Simulation summary

Within r²SCAN, CuInS2 (Fdd2, orthorhombic) (ordered variant in I-4) is found to have an energy relative to the I-42d order of -0.001 meV/atom. BeSiSb2 (Pmm2, orthorhombic) was studied in GGA-PBEsol, where its energy relative to the I-42d order equals 5.493 meV/atom.